r²SCAN run on orthorhombic LaGa4Al (Cmcm, #63) finished: lattice constant a = 4.504 Å, b-axis lattice constant = 16.52 Å, lattice constant c = 6.523 Å, volumetric mass density = 6.086 g/cm³, avg. NN distance rNN = 2.682 Å, shortest interatomic contact = 2.529 Å
HSE12s run on NbV2Ga2, (001) slab, ~10 Å slab cut parallel to {110} of the tetragonal parent structure, with W occupying the outermost V sites (remark: doubtful: the cells may be in different spin or electronic states, so their differences needn't come from the stated change) finished: DOS within ~0.2 eV of EF = 0.725 states/eV per atom